{"formula": "CaAl3Zn", "sg": "I4mm", "case": "at the lattice parameters of CaMg3Zn", "xc": "LAK", "electronic density of states near the Fermi level (within about 0.2 eV) [states/eV per atom]": 0.250}
{"formula": "L12 MnNi3", "case": "-1% uniaxial strain parallel to [110]", "xc": "optB88-vdW", "electronic density of states near the Fermi level (within about 0.2 eV) [states/eV per atom]": 1.096, "average v_F [10⁵ m/s]": 2.439, "spin polarization around the Fermi energy [%]": 5.49, "maximum local spin moment [μB]": 3.157, "elastic strain energy [meV per atom]": 0.862, "axial stress under uniaxial loading (tensile positive) [GPa]": -2.511, "observed": "unstrained MnNi3 (Pm-3m): ordered moment = 3.18 μB (powder, for Mn, ordered, W = 0.905, neutron diffraction)"}
{"formula": "Sr2MnO3", "sg": "Immm", "case": "uniaxially strained by +1% along [010], zero transverse strain", "xc": "r2SCAN meta-GGA", "electronic density of states near the Fermi level (within about 0.2 eV) [states/eV per atom]": 0.101, "spin polarization around the Fermi energy [%]": 5.01, "maximum local spin moment [μB]": 3.242, "elastic strain energy [meV per atom]": 0.984, "axial stress under uniaxial loading (tensile positive) [GPa]": 2.264}
{"formula": "MgCuZnCdSe4", "sg": "I-4", "case": "under 4 GPa pressure", "xc": "DFT (PBEsol)", "electronic density of states near the Fermi level (within about 0.2 eV) [states/eV per atom]": 0.576}